TcGa₂Sn (space group P4̄2₁m, No. 113) by hybrid DFT (HSE06) → calculated direct band gap 0.71 eV